{"formula": "MnP-type NiSi", "sg": "Pnma", "case": "-0.8% isotropic strain within the (001) plane", "xc": "PBEsol", "E_strain [meV atom⁻¹]": 1.673, "average in-plane stress (tensile positive) [GPa]": -2.638}
{"formula": "FeIr₃", "sg": "Pm3̄m", "xc": "r2SCAN+rVV10", "remark": "not the ground state", "average volume per atom [Å³/atom]": 13.7}
{"formula": "MnCdTe₂", "sg": "P3̄m1", "xc": "PET-OMat-S (machine-learned potential)", "elastic tensor component C44 [GPa]": 6.72, "Voigt-Reuss-Hill Poisson ratio ν_VRH": 0.399, "polycrystalline longitudinal sound velocity [km/s]": 3.055, "vt (polycrystal) [km/s]": 1.253, "Debye temperature ΘD from the average sound velocity [K]": 141.2}
{"formula": "KSbSe₂", "sg": "P2/c", "case": "uniaxial [001] strain of +4.5%", "xc": "PET-OMat-S (machine-learned potential)", "E_strain [meV atom⁻¹]": 6.734, "uniaxial stress (+ tensile, − compressive) [GPa]": 1.351}
{"formula": "TaGeSi", "sg": "P2", "case": "at 8 gigapascals", "xc": "RPBE", "D(E) averaged from about 0.4 eV below to about 0.4 eV above EF [states/eV per atom]": 0.330}
{"formula": "NiAs-type MgTe", "sg": "P63/mmc", "case": "at 3 GPa", "xc": "PBE", "H − HWZ [meV atom⁻¹]": -86.65}
{"formula": "Al₃As₂Sb", "sg": "I4̄m2", "xc": "PET-OMAD-S (machine-learned potential)", "elastic tensor component C44 [GPa]": 42.77, "Voigt-Reuss-Hill Poisson ratio ν_VRH": 0.273, "hardness (Vickers, empirical estimate) [GPa]": 4.889, "polycrystalline longitudinal sound velocity [km/s]": 5.138, "vt (polycrystal) [km/s]": 2.872, "Debye temperature ΘD from the average sound velocity [K]": 326.2}
{"formula": "W₄SeTe₇", "sg": "Pm", "xc": "r²SCAN", "calculated energy band gap [eV]": 0.00}